At the DFT (PBEsol) level, ordered Ge0.5Si4.5C [Pmm2, orthorhombic] (+2.4% uniaxial strain along [100], other dimensions held) shows a density of states within about 0.4 eV of the Fermi energy of 0.068 states/eV per atom, an E_strained − E_unstrained of 5.498 meV atom⁻¹ and a uniaxial stress (tension positive) of 4.508 GPa.
At the r²SCAN+rVV10 level, ordered Mg0.25Hg0.125Zn0.625Te [P3m1, trigonal] shows a mean atomic volume of 30.2 A^3/atom.